Calculated properties

Q: What does r2SCAN meta-GGA give for an O atom (bonded to 2 In and 1 Ga; 2.60 Å from the defect) at an O vacancy holding one H (charge +1; as H on metal; the missing O was bonded to 2 Ga and 1 Zn; nearest metals Ga at 1.8 Å, Zn at 2.0 Å, Ga at 2.8 Å, Zn at 3.2 Å and In at 3.3 Å) in InGaZnO₄ (amorphous) (remark: not checked against measurements; a learned potential made the glass; without the cell's charged background, about 0.2 eV higher per unit of positive charge; with the core hole its sign may differ)?
A: The initial-state O 1s core-level binding energy shift relative to the O average in the defect-free film is 0.55 eV and the O 1s binding energy shift without final-state effects, relative to the same atom in the absence of the defect is 0.38 eV.